| Compound | Space group | Case | Theory | Remark | Result |
|---|---|---|---|---|---|
| Be₃HgMgZnTe₆ | Cm | - | HSEsol | doubtful: it includes the strain energy of another functional's geometry | mixing energy relative to Be₃HgZn₂Te₆ and Be₃HgMg₂Te₆ in the P3m1 structure 3.220 meV atom⁻¹ |
| CoNi2Zn | R-3m | (11-20) surface, 3.8 Å film | r²SCAN | - | mean density of states in a window of roughly ±0.2 eV centred on EF 0.822 states/eV per atom; degree of spin polarisation around EF -57.74 %; maximum local spin moment 2.158 μB |
| SrSi₂ | R3̄m | point defect Hᵢ×, 24-atom cell, Si-rich | r²SCAN+SOC | doubtful: it includes the strain energy of another functional's geometry | formation energy 0.1 eV |
| Ti₂PBi | P6₃/mmc | point defect Bi_P×, 32-atom cell, from the pure elements | HSE06 | doubtful: it includes the strain energy of another functional's geometry | formation energy 3.4 eV |